Q: What does hybrid DFT (HSE06) give for a nearest-neighbor V_N–Y_Al pair in wurtzite AlN (charge +2, spin 1/2, about Cs symmetry, nucleus: Al with 3 N at 1.82 to 1.85 Å, with the most spin, mean of 2 alike)?
A: The ²⁷Al quadrupolar coupling constant is 22.8 MHz, the quadrupolar asymmetry parameter ηQ is 0.25, the Voronoi atomic spin population ρ is 0.231 electrons, the s-orbital spin population in the atom's PAW sphere is 0.008 electrons, the spin-up minus spin-down p occupation in the atom's PAW sphere is 0.032 electrons and the d-orbital spin population in the atom's PAW sphere is 0.010 electrons.

Task: estimate the PBEsol on HSE06 geometries result for a nearest-neighbor Zr_Al–C_O pair in alpha-Al2O3 (charge 0, spin 1/2, about C1 symmetry, nucleus: Al with 5 O at 1.87 to 2.05 Å and 1 C at 1.92 Å, 1.92 Å from the atom with the most spin).
Answer: ²⁷Al quadrupolar coupling constant -12.0 MHz and Voronoi atomic spin population ρ 0.006 electrons